Computed values

Task: estimate the DFT-HSE06 result for a C dangling bond (backed by three Si, a C adatom over a second-layer C) with added OH near the interface of SiO2 on the polar faces of 4H-SiC (0.4 Å into the amorphous SiO2 from interface 1, the Si face, (0001), of 4H-SiC against SiO2) (remark: one site in one model; shallow levels aren't counted; a lower structure may be missing; the defect moves or rebonds away from this site; its depth differs with its charge).
Answer: favored charge state with the Fermi energy at the 4H-SiC VBM 2 e and defect charge state with the Fermi level at the conduction band edge of 4H-SiC 0.00 e